First-principles data

NSbTi2 (R3m); MACE-MPA-0 (machine-learned potential); shear modulus (VRH average) 66.14 GPa; Young's modulus (Voigt–Reuss–Hill average) 174.2 GPa; elastic stiffness constant C11 263.4 GPa; elastic stiffness constant C12 117.5 GPa; elastic stiffness constant C13 104.8 GPa; elastic stiffness constant C33 248.5 GPa
AgAu2W (P4/mmm); DFT (PBEsol); lowest ω_opt(Γ) (< 0 if imaginary) 77.79 cm⁻¹
NNaSe3 (R-3c); DFT-LDA; N(E) within ~0.2 eV of EF 0.712 states/eV per atom
Fe4MgTi (F-43m); PBEsol+SOC (remark: doubtful); N(E) within ~0.2 eV of EF 0.811 states/eV per atom; highest spin moment of any atom 1.794 μB; maximum absolute site-resolved orbital moment m_orb 0.044 μB
Li2TeIBr5 (Cm); HSE06+D3 (remark: without LO-TO splitting); highest phonon wavenumber at q = 0 (without LO–TO splitting) 264 cm⁻¹
RuB (P-6m2), +1% biaxial strain in the (10-10) plane; DFT (PBEsol); lowest ω_opt(Γ) (< 0 if imaginary) 536.9 cm⁻¹
ordered Mg0.4Cd0.2Zn0.4Te (I-4m2); DFT (r2SCAN); ε(0) 9.2
RbSTl (R3m); vdW-DF-C09; cell volume per atom 33.3 Å^3/atom